{"formula": "Ba3CaMg", "sg": "Cmcm", "case": "(001) surface, 6.2 Å film", "xc": "r2SCAN", "density of states within about 0.2 eV of the Fermi level [states/eV per atom]": 1.190}
{"formula": "orthorhombic intermetallic TaWMo₂ (010) surface", "sg": "Immm, #71", "case": "6.7 Å film", "xc": "r2SCAN+SOC", "density of states within about 0.2 eV of the Fermi level [states/eV per atom]": 0.965}
{"formula": "Ta8Co", "sg": "I4/mmm", "case": "(110) surface, 13.5 Å film", "xc": "optB88-vdW", "density of states within about 0.2 eV of the Fermi level [states/eV per atom]": 0.944}
{"formula": "hexagonal intermetallic TaNiGa (112̄0) surface", "sg": "P6̄m2, #187", "case": "4.1 Å film", "xc": "PBEsol", "density of states within about 0.2 eV of the Fermi level [states/eV per atom]": 0.950}
{"formula": "orthorhombic intermetallic MgYRh (001) surface", "sg": "Pnma, #62", "case": "12.7 Å film", "xc": "HSE06", "density of states within about 0.2 eV of the Fermi level [states/eV per atom]": 0.449}
{"formula": "cubic Te (001) surface", "sg": "Pm3̄m, #221", "case": "16.2 Å film", "xc": "r2SCAN", "density of states within about 0.2 eV of the Fermi level [states/eV per atom]": 0.608}
{"formula": "tetragonal intermetallic TiNi₃Al₄ (100) surface", "sg": "I4/mmm, #139", "case": "5.8 Å film", "xc": "HSEsol", "density of states within about 0.2 eV of the Fermi level [states/eV per atom]": 0.367, "spin polarisation near the Fermi level [%]": 4.81, "largest spin moment on one atom [μB]": 1.495}
{"formula": "hexagonal intermetallic YZr₃", "sg": "P6₃/mmc, #194", "xc": "vdW-DF2", "density of states within about 0.2 eV of the Fermi level [states/eV per atom]": 0.964}